Computed values

Calculations on hexagonal ZrNbAlC (11-20) [P-6m2, hexagonal] (4.8 Å thick film) with DFT-LDA yield a work function Φ of 3.41 eV.
With HSE06 hybrid DFT, we obtain for rock-salt GdP (110) (10.0 Å thick film) a work function Φ of 3.77 eV.